DFT (r2SCAN) gives ScZrRuIr [F-43m] a modulus of rigidity of 87.7 GPa, an elastic modulus (E) of 228 GPa, a Poisson's coefficient ν of 0.30, a crystal density of 10.5 g/cm^3, a K of 187 GPa and a universal elastic anisotropy index of 0.05. r2SCAN+rVV10 predicts that RbTlAu2Se2 [Amm2, No. 38] has a modulus of rigidity of 5.5 GPa, an elastic modulus (E) of 15.1 GPa, a Poisson's coefficient ν of 0.37, a crystal density of 7.84 g/cm^3, a K of 18.7 GPa and a universal elastic anisotropy index of 14. DFT (r2SCAN) gives NiPd3Ge4 [Pm, No. 6] a modulus of rigidity of 55.2 GPa, an elastic modulus (E) of 146 GPa, a Poisson's coefficient ν of 0.33, a crystal density of 8.98 g/cm^3, a K of 139 GPa and a universal elastic anisotropy index of 1.2. DFT (r2SCAN) predicts that D024 HfPd3 [P63/mmc] has a modulus of rigidity of 90.3 GPa, an elastic modulus (E) of 235 GPa, a Poisson's coefficient ν of 0.30, a crystal density of 13.1 g/cm^3, a K of 196 GPa and a universal elastic anisotropy index of 0.10. In experiments on KEuGeS4 (monoclinic), the density is 3.671 g/cm³ (167 K, calculated from X-ray cell). r2SCAN+rVV10 gives KEuGeS4 [P2_1, No. 4] a modulus of rigidity of 13.2 GPa, an elastic modulus (E) of 33.6 GPa, a Poisson's coefficient ν of 0.27, a crystal density of 3.64 g/cm^3, a K of 23.5 GPa and a universal elastic anisotropy index of 0.74. DFT (r2SCAN) predicts that Y3Ag2Ga4 [C2/m] has a modulus of rigidity of 50.1 GPa, an elastic modulus (E) of 125 GPa, a Poisson's coefficient ν of 0.24, a crystal density of 6.75 g/cm^3, a K of 79.3 GPa and a universal elastic anisotropy index of 0.26. DFT (r2SCAN) gives Sr2Pd4SbAs3 [P-4m2, No. 115] a modulus of rigidity of 26.5 GPa, an elastic modulus (E) of 72.6 GPa, a Poisson's coefficient ν of 0.37, a crystal density of 7.56 g/cm^3, a K of 91.4 GPa and a universal elastic anisotropy index of 0.24. DFT (r2SCAN) gives Sc3MgO [Cm, No. 8] a modulus of rigidity of 43.0 GPa, an elastic modulus (E) of 108 GPa, a Poisson's coefficient ν of 0.26, a crystal density of 2.96 g/cm^3, a K of 73.5 GPa and a universal elastic anisotropy index of 0.12. Measurements on Tl2Fe3S4 (Ibam) find a density of 6.15 g/cm³ (Cs2Mn3S4 type, X-ray density, X-ray diffraction). DFT (r2SCAN) predicts that Tl2Fe3S4 [Ibam] has a modulus of rigidity of 17.7 GPa, an elastic modulus (E) of 46.6 GPa, a Poisson's coefficient ν of 0.31, a crystal density of 6.02 g/cm^3, a K of 41.8 GPa and a universal elastic anisotropy index of 0.12. DFT (r2SCAN) predicts that LaScPt2Sn2 [P-3m1, No. 164] has a modulus of rigidity of 43.1 GPa, an elastic modulus (E) of 114 GPa, a Poisson's coefficient ν of 0.32, a crystal density of 10 g/cm^3, a K of 100 GPa and a universal elastic anisotropy index of 0.91. DFT (r2SCAN) gives Sr7Pd2Ag2 [Imm2, No. 44] a modulus of rigidity of 10.8 GPa, an elastic modulus (E) of 28.5 GPa, a Poisson's coefficient ν of 0.31, a crystal density of 4.52 g/cm^3, a K of 25.3 GPa and a universal elastic anisotropy index of 0.73. r2SCAN+U gives Ba6Y2Co4O15 [P2/c] a modulus of rigidity of 44.7 GPa, an elastic modulus (E) of 115 GPa, a Poisson's coefficient ν of 0.29, a crystal density of 5.62 g/cm^3, a K of 91.7 GPa and a universal elastic anisotropy index of 0.08.